Task: estimate the r²SCAN result for NaMnPaS$_4$ in Imma.
Answer: magnitude of the Mn spin magnetic moment with spin-orbit coupling 4.31 Bohr magnetons

Task: estimate the r2SCAN+rVV10 result for CsGdZnTe$_3$ in Cmcm.
Answer: magnitude of the Gd spin magnetic moment with spin-orbit coupling 6.99 Bohr magnetons

Task: estimate the r²SCAN result for Na$_3$Rh$_3$PuS$_8$ in R$\bar{3}$m.
Answer: magnitude of the Pu spin magnetic moment with spin-orbit coupling 3.79 Bohr magnetons

Task: estimate the r²SCAN result for scandium titanium gold nitride (ScTi2AuN) in P4/mmm, no. 123.
Answer: magnitude of the Ti spin magnetic moment with spin-orbit coupling 0.17 Bohr magnetons

Task: estimate the r2SCAN+rVV10 result for K3Ac3US8 in R-3m.
Answer: magnitude of the U spin magnetic moment with spin-orbit coupling 1.79 Bohr magnetons

Task: estimate the r²SCAN result for SrEuCd$_2$Pb$_2$ in P3m1.
Answer: magnitude of the Eu spin magnetic moment with spin-orbit coupling 6.90 Bohr magnetons

Q: What does r2SCAN+U give for Na$_2$LiCeI$_6$ in R3?
A: The magnitude of the Ce spin magnetic moment with spin-orbit coupling is 0.99 Bohr magnetons and the net spin magnetisation including spin-orbit coupling is 0.98 μB per formula unit.

Q: What does r2SCAN+U give for Fr$_2$CeAgBr$_6$ in Fm$\bar{3}$m?
A: The magnitude of the Ce spin magnetic moment with spin-orbit coupling is 1.00 Bohr magnetons and the net spin magnetisation including spin-orbit coupling is 0.99 μB per formula unit.